Sr6Pt2Pd [#162] | DFT (LDA) (remark: doubtful: it includes the strain energy of another functional's geometry) | formation energy from the elements -0.5 eV per atom
Sc5Si3 [#193], Ba substitutional on Sc (Ba_Sc) (8-fold site), 1 of 20 replaced | DFT (r2SCAN) | unit-cell edge length a 7.956 Å | c lattice constant 5.984 Å | average distance from the dopant site to its 8 nearest neighbors 3.080 Å | volumetric strain based on volume per atom 4.361 %
Ti4PdS8 [#12], Br substitutional on S (Br_S) (site 1 of 3), 1 of 16 replaced | DFT-PBEsol | substitutional energy 0.1 eV
TiMoAl6 [#123], neutral Ti vacancy (V_Ti), calculated in a cell of 32 atoms | DFT (LDA) | electronic density of states near the Fermi level (within about 0.4 eV) 0.439 states/eV per atom
SrMg2H6 [#123], neutral H vacancy (V_H) (site 3 of 3), calculated in a cell of 72 atoms | DFT (r2SCAN) | cell spin magnetic moment 1 μB | largest atomic spin magnetic moment 0.026 μB
(10-10) ordered Ta1.5Nb1.5Pt surface [#155], 10.5 Å thin film | vdW-DF3-opt2 | electron work function 4.3 eV
Mn6ZnGeN2 [#123], Co substitutional on Zn (Co_Zn), 1 of 4 replaced | MACE-MPA-0 (machine-learned potential) | substitutional energy 0.6 eV
Cs2KNaAu2As2 [Pm] | hybrid DFT (HSE06) | ρ 5.276 g/cm3 | mean NN distance 2.946 Å | unit-cell edge length a 6.177 Å | lattice constant b 6.567 Å | c lattice constant 6.949 Å | β (conventional cell) 103.3 degrees